## orthorhombic BeZn2S3 in Imm2, No. 44, H interstitial
r2SCAN+rVV10, against HSE06's band edges results
depth of the hydrogen interstitial donor level below the conduction band edge: 2.03 eV
acceptor ionization energy ΔE_A from the valence band edge: 2.08 eV
distance of the deepest charge transition level from the closer band edge: 2.03 eV

## LiIO3 in P63, interstitial H
r2SCAN+rVV10, against HSE06's band edges results
depth of the hydrogen interstitial donor level below the conduction band edge: 1.62 eV
acceptor ionization energy ΔE_A from the valence band edge: 4.20 eV
distance of the deepest charge transition level from the closer band edge: 1.62 eV

## cubic PdNa2H6 in Fm-3m, No. 225, H self-interstitial
r2SCAN+rVV10, against HSE06's band edges results
depth of the hydrogen interstitial donor level below the conduction band edge: 1.19 eV
acceptor ionization energy ΔE_A from the valence band edge: 3.25 eV
distance of the deepest charge transition level from the closer band edge: 1.19 eV

## cubic Rb2SeF6 in Fm-3m, No. 225, H interstitial
r2SCAN+rVV10, against HSE06's band edges results
depth of the hydrogen interstitial donor level below the conduction band edge: 2.56 eV
acceptor ionization energy ΔE_A from the valence band edge: 4.51 eV
distance of the deepest charge transition level from the closer band edge: 2.56 eV